Simulation summary

Formula; Symmetry; Functional; Result
In₄Bi₃; I4̄3d, #220; r²SCAN; "crystallographic density D_x 8.67 g/cm³; decomposition energy (negative if stable) 97 meV per atom; cohesive energy E_c 2.33 eV atom⁻¹; DOS(E_F) 0.57 per eV per atom"
FeNi₂BeB₂; Fmm2, #42; r²SCAN; "crystallographic density D_x 6.79 g/cm³; decomposition energy (negative if stable) 131 meV per atom; cohesive energy E_c 5.23 eV atom⁻¹; DOS(E_F) 0.50 per eV per atom"
double perovskite Ba2MgWO6; Fm-3m; r²SCAN; "crystallographic density D_x 7.20 g/cm³; decomposition energy (negative if stable) -54 meV per atom; cohesive energy E_c 6.09 eV atom⁻¹"
HfTa₃Nb₄; Im3̄m, #229; r²SCAN; "crystallographic density D_x 12.33 g/cm³; decomposition energy (negative if stable) 55 meV per atom; cohesive energy E_c 6.92 eV atom⁻¹; DOS(E_F) 1.45 per eV per atom"
VBO4; P-43n; r²SCAN; "crystallographic density D_x 1.98 g/cm³; decomposition energy (negative if stable) 33 meV per atom; cohesive energy E_c 6.14 eV atom⁻¹"
Sc₂Hf₃BP₃; P6₃/mcm, #193; GGA-PBEsol; "crystallographic density D_x 8.75 g/cm³; decomposition energy (negative if stable) 96 meV per atom; DOS(E_F) 0.47 per eV per atom"
LaTiRuO₆; P6₃22, #182; r2SCAN+U; "crystallographic density D_x 5.34 g/cm³; decomposition energy (negative if stable) -16 meV per atom"
Sc₃ZrON₃; Pm3̄m, #221; GGA-PBEsol; "crystallographic density D_x 5.27 g/cm³; decomposition energy (negative if stable) 0 meV per atom; DOS(E_F) 0.23 per eV per atom"
Sr₄TaO₆; P4/mmm, #123; r²SCAN; "crystallographic density D_x 5.91 g/cm³; cohesive energy E_c 5.91 eV atom⁻¹; DOS(E_F) 0.121 per eV per atom"
Rb₁₀Ag₃O₄; R3̄m, #166; r2SCAN+rVV10; "crystallographic density D_x 4.50 g/cm³; decomposition energy (negative if stable) 59 meV per atom; cohesive energy E_c 2.46 eV atom⁻¹; DOS(E_F) 0.14 per eV per atom"
Mg₂MnIrO₆; R3, #146; r²SCAN; "crystallographic density D_x 6.54 g/cm³; decomposition energy (negative if stable) 103 meV per atom; cohesive energy E_c 5.10 eV atom⁻¹; DOS(E_F) 0.18 per eV per atom"
YMnC₂; Cmcm, #63; r²SCAN; "crystallographic density D_x 5.74 g/cm³; decomposition energy (negative if stable) 10 meV per atom; cohesive energy E_c 5.99 eV atom⁻¹; DOS(E_F) 0.18 per eV per atom"